Computed values

magnesium scandium manganese oxide (MgSc2MnO6) (#148), substitutional Ca on the Mg site, 1-in-4 replacement by HSE06 -> calculated largest energy gap near the Fermi level 3.869 eV, calculated energy separation between the highest filled and lowest empty states 3.869 eV, total magnetic moment per cell 12 μ_B, largest local spin magnetic moment μ_spin 2.769 μ_B